Simulation summary

Crystal & Case & Functional & Remark & Electric quadrupole coupling constant C_Q of the O-17 nucleus [MHz] & η (EFG) \\
\hline
a-InGaZnO$_4$ at a low density of 5.53 g/cm³ & O atom (of a hydroxyl; neighbours Zn at 1.87 Å (which has 4 O), Zn at 1.93 Å (4 O); H at 0.989 Å; 0.99 Å from the defect) at interstitial H (charge +1; as a hydroxyl; nearest metals Zn at 2.4 Å, Zn at 2.5 Å, Zn at 2.7 Å, In at 3.1 Å and Ga at 3.4 Å) & LAK on r²SCAN geometries & such values missed their lab check; a learned potential made the glass; includes a lasting rearrangement of the glass; the sign means little, as η is near 1 & 4.81 & 0.98 \\